DFT results

crystal  symmetry  case  theory  remark  result
Co5Ti3  No. 65  -  LDA  -  near-Fermi-level density of states (DOS, window half-width ≈ 0.2 eV) 0.713 states/eV per atom; max. atomic spin moment m_s 0.001 μ_B
CsO2Cl  Cmcm  +1.5% biaxial strain in the (100) plane  HSE06  -  calculated smallest valence-to-conduction band gap at the same k-point 4.492 eV; directional harmonic mean hole mass ⟨1/m_h*⟩⁻¹ 2.309 mₑ; ΔE vs. the undeformed cell 0.313 meV/atom; average in-plane stress (tensile positive) 0.244 GPa
Al2CoCuRu2Ti2  No. 115  P-4m2 chemical order, 67% hetero-pairs  HSE06  doubtful: it includes the strain energy of another functional's geometry  total energy with respect to the P-4m2 configuration with 100% unlike-atom pairs -23.74 meV/atom
GaMgZn  No. 194  -  HSE06  without LO-TO splitting  highest Γ-point phonon frequency 263 cm⁻¹
ordered Hf0.75Zr0.25S1.5Se0.5  No. 12  -  HSE06  -  calculated band gap 1.35 eV
AuCu2Ni3Sn2  No. 38  -  SevenNet-l3i5 (machine-learned potential)  -  Hill shear modulus 29.46 GPa; E_Hill 82.17 GPa; Poisson's ratio (Hill) 0.395; speed of sound (longitudinal, polycrystalline) 4.014 km s⁻¹; shear sound speed (polycrystalline) 1.673 km s⁻¹; Debye temperature derived from elastic moduli 230.8 K
BaPdAuGa  R3m  on the lattice of BaPdCuGa  r2SCAN+SOC  -  near-Fermi-level density of states (DOS, window half-width ≈ 0.2 eV) 0.512 states/eV per atom
Co6NbTi5  No. 65  pressure: 8 GPa  mBEEF  -  net magnetic moment μ 0.55 μB/atom
C12H12N2Te2  No. 2  under uniaxial strain of +2.4% in the [001] direction  HSE06+D3(BJ)  -  electron effective mass m* 1.04 mₑ
Al6CoCu3  No. 156  -  LAK  -  near-Fermi-level density of states (DOS, window half-width ≈ 0.2 eV) 0.174 states/eV per atom
AcInOSe2  P4/nmm  -  r2SCAN  -  directional harmonic mean hole mass ⟨1/m_h*⟩⁻¹ 0.512 mₑ
AgF2H  R-3m  at 8 GPa  LDA  -  cell volume per atom 9.9 A^3/atom
CuMoO4  No. 15  -  HSE06  -  calculated band gap 2.62 eV
Cu2PbS2Te  No. 44  -  mBEEF  doubtful: it includes the strain energy of another functional's geometry  formation energy per atom -0.17 eV atom⁻¹
CH4P2O  No. 113  pressure: 3 GPa  vdW-DF3-opt1  -  electron effective mass m* 0.99 mₑ
Y3Ta2N5O2  I4/mmm  -  LDA  -  calculated band gap 0.28 eV
Au7Ga2In2  No. 12  pressure: 5 GPa  HSE06  -  near-Fermi-level density of states (DOS, window half-width ≈ 0.4 eV) 0.235 states/eV per atom
Al6N5Sb  No. 146  -  r2SCAN0  -  calculated smallest valence-to-conduction band gap at the same k-point 3.288 eV
Hg2PbTe3  No. 164  -  HSE06  doubtful: it includes the strain energy of another functional's geometry  formation energy per atom -0.19 eV atom⁻¹
InS  No. 58  +3% shear, axes [010] and [001]  r2SCAN  -  directional harmonic mean hole mass ⟨1/m_h*⟩⁻¹ 0.554 mₑ; ΔE vs. the undeformed cell 1.285 meV/atom; shear stress τ 0.540 GPa
AsPSe8Ti2  No. 12  (001) plane strained biaxially by -2.4%  rev-vdW-DF2  -  cell volume per atom 21.4 A^3/atom
CuGaHg2S4  No. 39  -  HSE06  -  calculated band gap 0.82 eV
Ba6Bi3S2  No. 139  -  PBEsol  without LO-TO splitting  highest Γ-point phonon frequency 228 cm⁻¹
ordered Ta0.5Nb0.5MnNi2  No. 123  under uniaxial strain of +0.5% in the [001] direction  r2SCAN  -  net magnetic moment μ 0.70 μB/atom